DFT results

| Formula | System | Theory | Remark | Result |
|---|---|---|---|---|
| amorphous In-Ga-Zn oxide (In:Ga:Zn = 2:3:1) | Ga atom (neighbours O at 1.83, 1.85 and 1.96 Å; H at 1.59 Å; nearest metal Ga at 2.86 Å; 1.59 Å from the defect) at an O vacancy holding two H (charge +2; as one H on metal and a hydroxyl; the missing O was bonded to 1 In and 2 Ga; nearest metals Ga at 1.8 Å, In at 2.2 Å, Ga at 2.5 Å, Ga at 3.4 Å and Ga at 3.8 Å) | r2SCAN ΔSCF | not checked against measurements; a learned potential made the glass; without the cell's charged background, about 0.2 eV higher per unit of positive charge | gallium 2p core-level binding energy minus its mean value in the film without defects 0.51 eV |
| c-boron nitride | B-site vacancy complexed with N-site S (VB–SN), charge -1, spin 1/2, about C3v symmetry, nucleus: B with 4 N at 1.49 to 1.58 Å, 2.83 Å from the atom with the most spin, mean of 6 alike | HSE06 | - | ¹¹B quadrupolar coupling constant C<sub>Q</sub> -0.93 MHz; η<sub>EFG</sub> 0.27; net unpaired spin inside the atomic Voronoi polyhedron -0.002 electrons; local s-channel spin population (PAW-sphere projection) -0.001 electrons; PAW-sphere p spin population of the atom -0.003 electrons |